Computed values

We ran rev-vdW-DF2 on r²SCAN+rVV10 geometries on the reaction Al-O + NH3 → Al-NH2 + H-O of one molecule with one Al-O bond in a-Al2O3 (lowest found in a search over such bonds) (remark: barely checked against measurements; a learned potential made the glass; probably about 0.2 eV too low, to judge by coupled cluster on molecules; the search is unsure in glasses with a metal; the molecule may have easier ways to react; includes a lasting rearrangement of the glass) and found that its E(TS) − E(free molecule) − E(empty glass) is 0.46 eV.

We ran r²SCAN+rVV10 on the reaction O-H* + Ru(chd)(CO)3 → O-Ru(CO)3(chd·H)* (Ru(chd)(CO)3 = tricarbonyl(1,3-cyclohexadiene)ruthenium) at a full inhibitor layer of trimethoxy(propyl)silane (bound by Si(nPr)(OMe)3 + H* → SiC5H13O2* + CH4O; 2.8 per nm²), less one molecule per cell, on a-SiO2 (4.1 OH/nm²) (1.45 nm² cell) (remark: not checked against measurements; one patch of a glass that a learned potential made; the slab has a lower form) and found that its transition-state energy referenced to the reactants at infinite separation is 0.89 eV, its activation barrier from the adsorbed state is 1.60 eV, its transition-state energy difference between the inhibited and uninhibited surfaces (inhibited − uninhibited, each at its best site) is 0.97 eV and its ΔEr for forming the adsorbed products from the non-interacting reactants is 0.54 eV.

We ran rev-vdW-DF2 on r²SCAN+rVV10 geometries on the reaction Si-O + HF → Si-F + H-O of one molecule with one Si-O bond in amorphous Si2N2O (mean over 3 typical bonds) (remark: barely checked against measurements; a learned potential made the glass; probably about 0.2 eV too low, to judge by coupled cluster on molecules; at some sites the attacked bond doesn't fully break; at some sites a higher saddle may lie on the way) and found that its E(TS) − E(free molecule) − E(empty glass) is 1.53 eV and its barrier height from the molecule's lowest-energy configuration adjacent to the bond is 1.59 eV.

When the reaction SiH2(NEt2)2 → SiH(NEt2)2* + H* (SiH2(NEt2)2 = bis(diethylamino)silane) at a full inhibitor layer of (dimethylamino)trimethylsilane (bound by SiMe3(NMe2) → SiC5H14N* + ½ H2; 2.0 per nm²) on bare Mo(110) slab (1.54 nm² cell) is calculated with rev-vdW-DF2//r²SCAN+rVV10 (remark: not checked against measurements; the inhibitors move aside, over an unknown barrier; the top may be a constrained point on the way into the layer), the transition-state energy referenced to the reactants at infinite separation is 0.21 eV.

We ran rev-vdW-DF2//r²SCAN+rVV10 on the reaction Ru(tmm)(CO)3 → Ru(CO)3* + tmm* (Ru(tmm)(CO)3 = tricarbonyl(trimethylenemethane)ruthenium) at a full inhibitor layer of benzenethiol (bound by PhSH → C6H5S* + ½ H2; 5.4 per nm²) on bare Cu(111) (1.48 nm² cell) (remark: not checked against measurements; a surface atom is drawn up, over an unknown barrier; from a constrained structure, not a true saddle; its electronic state is in doubt) and found that its transition-state energy referenced to the reactants at infinite separation is 3.18 eV, its activation barrier from the adsorbed state is 3.55 eV and its transition-state energy difference between the inhibited and uninhibited surfaces (inhibited − uninhibited, each at its best site) is 3.18 eV.

When the reaction [C4H9O3P]H* + HfCl4 → [C4H9O3P]HfCl3* + HCl at a full inhibitor layer of butylphosphonic acid (bound by BuPO3H2 + H* → PC4H10O3* + H2; 5.1 per nm²) on Si(100)-(2×1), with one H on each dimer atom (1.18 nm² cell) is calculated with rev-vdW-DF2//r²SCAN+rVV10 (remark: not checked against measurements; from a constrained structure, not a true saddle; the products lie above the transition state), the transition-state energy referenced to the reactants at infinite separation is 1.63 eV.

We ran r²SCAN on r²SCAN+rVV10 geometries on the reaction Si-CH3 + H2O → Si-OH + CH4 of one molecule with one Si-CH3 bond in hydrogenated amorphous silicon carbonitride (SiCN:H) with 39% H (modelled as Si36N22C28H54) (at one 1.87 Å bond picked as typical, with the attacked Si bonded to 2 N and 2 C, and the leaving C to 3 H and 1 Si at angles of 110°, 111° and 113° to the bond) (remark: barely checked against measurements; the glass is a bond-switching model; probably about 0.2 eV too low, to judge by coupled cluster on molecules) and found that its E(TS) − E(free molecule) − E(empty glass) is 2.05 eV and its barrier height from the molecule's lowest-energy configuration adjacent to the bond is 2.53 eV.

We ran rev-vdW-DF2//r²SCAN+rVV10 on the reaction O-H* + Hf(OtBu)4 → O-Hf(OtBu)3* + tBuOH (Hf(OtBu)4 = tetrakis(tert-butoxo)hafnium) at a full inhibitor layer of (dimethylamino)trimethylsilane (bound by SiMe3(NMe2) + H* → SiC3H9* + C2H7N; 2.5 per nm²), less one molecule per cell, on a-HfO2 (6.7 OH/nm²) (1.19 nm² cell) (remark: not checked against measurements; one patch of a glass that a learned potential made) and found that its transition-state energy referenced to the reactants at infinite separation is 0.55 eV, its transition-state energy difference between the inhibited and uninhibited surfaces (inhibited − uninhibited, each at its best site) is 2.06 eV, its ΔEr for forming the adsorbed products from the non-interacting reactants is 0.37 eV and its energy of the separated products relative to the separated reactants is -0.14 eV.

When the reaction [C6H17NSi2]H* + Ru(EtCp)2 → [C6H17NSi2]Ru(EtCp)* + EtCpH (Ru(EtCp)2 = bis(ethylcyclopentadienyl)ruthenium) at a full inhibitor layer of hexamethyldisilazane (bound by SiMe3(NHSiMe3) → Si2C6H18N* + ½ H2; 1.9 per nm²) on bare Ru(0001) slab (1.57 nm² cell) is calculated with r²SCAN+rVV10 (remark: not checked against measurements), the transition-state energy referenced to the reactants at infinite separation is 2.28 eV, the activation barrier from the adsorbed state is 3.00 eV, the ΔEr for forming the adsorbed products from the non-interacting reactants is 1.58 eV and the energy of the separated products relative to the separated reactants is 2.61 eV.

We ran optB88-vdW//r²SCAN+rVV10 on the reaction [C2H2N3]* + HfCl4 → Cl* + [C2H2N3]HfCl3 at a full inhibitor layer of 1,2,4-triazole (bound by triazole + NH2* → C2H2N3* + NH3; 3.4 per nm²), less one molecule per cell, on amorphous Si3N4 film surface with NH2 and NH site densities of 4.3 and 4.3 nm⁻², respectively (1.16 nm² cell) (remark: not checked against measurements; from a constrained structure, not a true saddle; its edge-sharing tetrahedra may be unusually reactive; one patch of a glass that a learned potential made; the slab has a lower form) and found that its transition-state energy referenced to the reactants at infinite separation is 0.23 eV and its activation barrier from the adsorbed state is 2.24 eV.

We ran rev-vdW-DF2//r²SCAN+rVV10 on the reaction O-H* + HfCl4 → O-HfCl3* + HCl at a full inhibitor layer of butanethiol (bound by BuSH + OH* → C4H9S* + H2O; 3.0 per nm²) on m-ZrO2(-111) hydroxylated with 4.5 bridging OH nm⁻² (1.33 nm² cell) (remark: not checked against measurements; from a constrained structure, not a true saddle; the products lie above the transition state) and found that its transition-state energy referenced to the reactants at infinite separation is -1.04 eV and its transition-state energy difference between the inhibited and uninhibited surfaces (inhibited − uninhibited, each at its best site) is 0.91 eV.

When the reaction O-H* + HfCl4 → O-HfCl3* + HCl at a full inhibitor layer of (dimethylamino)trimethylsilane (bound by SiMe3(NMe2) + H* → SiC3H9* + C2H7N; 3.9 per nm²), less one molecule per cell, on a-Ta2O5 (4.7 OH/nm²) (1.27 nm² cell) is calculated with r²SCAN+rVV10 (remark: not checked against measurements; one patch of a glass that a learned potential made; the slab has a lower form), the transition-state energy referenced to the reactants at infinite separation is 0.14 eV, the activation barrier from the adsorbed state is 1.00 eV, the transition-state energy difference between the inhibited and uninhibited surfaces (inhibited − uninhibited, each at its best site) is 1.52 eV, the ΔEr for forming the adsorbed products from the non-interacting reactants is 0.06 eV and the energy of the separated products relative to the separated reactants is -0.23 eV.

We ran rev-vdW-DF2//r²SCAN+rVV10 on the reaction Hf(OtBu)4 → C16H35HfO4* + H* (by C-H scission; Hf(OtBu)4 = tetrakis(tert-butoxo)hafnium) at a full inhibitor layer of 3-hexyne (bound by hexyne → C6H9* + ½ H2; 3.4 per nm²), less one molecule per cell, on bare W(110) (1.48 nm² cell) (remark: not checked against measurements; an unconfirmed saddle) and found that its transition-state energy referenced to the reactants at infinite separation is 0.32 eV and its transition-state energy difference between the inhibited and uninhibited surfaces (inhibited − uninhibited, each at its best site) is 2.55 eV.

When the reaction C4H12NSi* + H2O → C4H13NOSi + H* at a full inhibitor layer of bis(dimethylamino)dimethylsilane (bound by SiMe2(NMe2)2 → SiC4H12N* + C2H6N*; 1.1 per nm²) on bare TiN(100) (1.78 nm² cell) is calculated with optB88-vdW//r²SCAN+rVV10 (remark: r2SCAN+rVV10 missed its lab check on layers' densities and losses; from a constrained structure, not a true saddle; its electronic state is in doubt), the transition-state energy referenced to the reactants at infinite separation is 1.73 eV.

We ran r²SCAN on r²SCAN+rVV10 geometries on the reaction B-N + H2 → B-H + H-N of one molecule with one B-N bond in amorphous sp²-bonded BN (at one 1.48 Å bond picked for a low transition state, with the attacked B bonded to 3 N, and the leaving N to 3 B at angles of 102° and 143° to the bond) (remark: barely checked against measurements; the glass is a bond-switching model; probably about 0.2 eV too low, to judge by coupled cluster on molecules; the highest of 3 saddles; the H passes by way of another atom) and found that its E(TS) − E(free molecule) − E(empty glass) is 0.30 eV and its barrier height from the molecule's lowest-energy configuration adjacent to the bond is 0.36 eV.

When the reaction Hf-N + H2O → Hf-OH + H-N of one molecule with one Hf-N bond in amorphous Hf2Si2O5N2 (at one 2.17 Å bond picked as typical, with the attacked Hf bonded to 3 N and 5 O, and the leaving N to 1 Si and 3 Hf at angles of 90°, 109° and 125° to the bond) is calculated with rev-vdW-DF2 on r²SCAN+rVV10 geometries (remark: barely checked against measurements; a learned potential made the glass; other bonds change too; probably about 0.2 eV too low, to judge by coupled cluster on molecules; the search is unsure in glasses with a metal; the attacked bond doesn't fully break; a higher saddle may lie on the way), the E(TS) − E(free molecule) − E(empty glass) is 0.80 eV and the barrier height from the molecule's lowest-energy configuration adjacent to the bond is 0.88 eV.